rhombohedral BiSbTeS2 (R3m) by r²SCAN with spin-orbit coupling -> r²SCAN conduction-band-edge Rashba constant 3.92 eV Å, fraction of the CBM spin texture along a single axis (r2SCAN) 50 %, r2SCAN overall share of conduction-band-edge spins along a single axis 50 %, valley splitting energy at the top of the valence band with the r2SCAN meta-GGA 0.000 meV
stannite-type HgCu2GeS4 by r²SCAN with spin-orbit coupling -> r²SCAN conduction-band-edge Rashba constant 0.07 eV Å, valence-band-edge Rashba constant calculated with r²SCAN 0.17 eV Å, valley splitting energy at the top of the valence band with the r2SCAN meta-GGA 0.000 meV
monoclinic NbTaTe2I2 (Cm) by r²SCAN with spin-orbit coupling -> r²SCAN conduction-band-edge Rashba constant 0.25 eV Å, fraction of the CBM spin texture along a single axis (r2SCAN) 100 %, r2SCAN overall share of conduction-band-edge spins along a single axis 90 %, valley splitting energy at the top of the valence band with the r2SCAN meta-GGA 0.000 meV
orthorhombic BiSn3K3As2 (Cmc2_1) by r²SCAN with spin-orbit coupling -> r²SCAN conduction-band-edge Rashba constant 1.79 eV Å, fraction of the CBM spin texture along a single axis (r2SCAN) 78 %, r2SCAN overall share of conduction-band-edge spins along a single axis 76 %, valley splitting energy at the top of the valence band with the r2SCAN meta-GGA 0.000 meV